Simulation summary

We ran HISS on the V<sub>Al</sub><sup>×</sup> defect (next to 6 Al, 7 Cu and 1 Ti) in TiCu<sub>7</sub>Al<sub>5</sub> (space group C2, #5) (26-atom cell) and found that its electronic density of states near the Fermi level (within about 0.4 eV) is 0.305 states/eV per atom. When a thin film exposing the (10-10) face of CaAuSb (about 8 Å thick) is calculated with DFT (PBEsol), the ionization potential (IP) is 4.33 eV.